First-principles data

Q: What does PBE give for Ba2Ca9Sb6 (P-31m)?
A: The computed band gap Eg is 0.00 eV.

Task: estimate the PET-OMATPES, in a cluster expansion on structures that the potential relaxed and DFT didn't result for Co2ZrGe (Fm-3m) (pair: Ge Zr).
Answer: anti-site defect concentration at T = 1000 K (MLIP-trained CE) 0.0 % and energy of ordering from the cluster expansion of a machine-learned force field 242 meV atom⁻¹